Task: estimate the r2SCAN+rVV10 result for Y₈P₃Te₄Se (#166).
Answer: mean energy of the filled tellurium 5p states measured from the Fermi level -3.98 eV, Se 4p electron count per atom (filled states) 4.6 and mean energy of the filled selenium 4p states measured from the Fermi level -5.08 eV